First-principles data

Crystal, Space group, Method, Result
Li₇Rh, #225, DFT (PBEsol), density 2.06 g/cm³; states at Fermi level 0.40 per eV per atom
O3-NaScO2, R-3m, r2SCAN meta-GGA, density 3.56 g/cm³; energy above competing phases -195 meV/atom; cohesive energy 5.81 eV/atom
CaBeSi, P63/mmc, r²SCAN+rVV10, density 2.26 g/cm³; energy above competing phases 28 meV/atom; cohesive energy 4.05 eV/atom; states at Fermi level 0.21 per eV per atom
Li₂NiIn, #216, r2SCAN meta-GGA, density 5.32 g/cm³; energy above competing phases 65 meV/atom; cohesive energy 2.75 eV/atom; states at Fermi level 0.45 per eV per atom